Computed values

We ran PBEsol on perovskite-phase SrTiO3 with 2 aluminum substituted for titanium and 1 oxygen vacancy for every 4 formula units (lowest arrangement found, stress-free, space group P4/mmm, pseudocubic axes a ≤ b ≤ c) (remark: the same calculation in r2SCAN+rVV10 missed its lab check; omits the quantum motion that keeps real SrTiO3 non-polar) and found that its a-axis soft-mode frequency is 51 cm⁻¹, its soft-mode wavenumber along b is 51 cm⁻¹, its ω_soft (E ∥ c) is 111 cm⁻¹, its fraction of the a-axis ionic permittivity due to the soft mode is 0.12, its relative weight of the soft mode in the phonon part of the permittivity (E ∥ b) is 0.12 and its soft-mode dielectric strength normalised to the sum over all polar phonons (E ∥ c) is 0.79.